First-principles data

Rh₂SnAs (P2₁/c), compare: mixture by LDA against the same mixture relaxed again => formation energy with respect to competing phases (LDA) -80 meV/atom
BiMoO4 (Cmcm), (021) surface by r²SCAN => E_surf 0.9 J m-2
Mn₅Ga₃ (P4/mmm) by r²SCAN => calculated density 7.16 g/cc, decomposition energy ΔE_d (compound minus competing phases) 16 meV/atom, cohesive energy E_c 3.27 eV per atom, electronic density of states at the Fermi level N(E_F) 0.57 per eV per atom
Sc₈OsIn₂₃ (P4/mmm), osmium dissolved at low concentration by r²SCAN => enthalpy of solution of the dopant 0.84 eV, dopant solution energy at the solubility limit 0.92 eV, dopant relaxation volume -21.6 Å3, binding energy E_bind between a dopant atom and a vacancy 0.00 eV
Zr₃SiO (Cmcm), (132) facet by r²SCAN => E_surf 1.9 J m-2
LaMgHg (P6̄2m) by r²SCAN+rVV10 => heat of formation -0.5 eV per atom
BiAuO₂ (P2₁/m) by DD-RSH-CAM with spin-orbit coupling => offset of the lowest direct gap above the band gap calculated with DD-RSH-CAM 0.61 eV
cristobalite-like BPO₄ by a search for surface states (r²SCAN) => computed extent of unoccupied surface states into the band gap 0.04 eV, computed energy by which filled surface states extend into the bandgap 1.53 eV, computed portion of the bandgap spanned by surface states 1.57 eV
Ca₂NiPtP₂ (Pmc2₁) by r²SCAN => modulus of elasticity in shear 53 GPa, modulus of elasticity 135 GPa
LuNiGa2 (Cmcm) by r²SCAN => total magnetic moment per atom 0.0 μB per atom
CdInSbTe (Pmn21) by r²SCAN+rVV10 => computed VBM–CBM gap 0.6 eV
Ba3MgRu2O9 (P63/mmc), (20-21) surface by r²SCAN (remark: may be polar) => E_surf 1.2 J m-2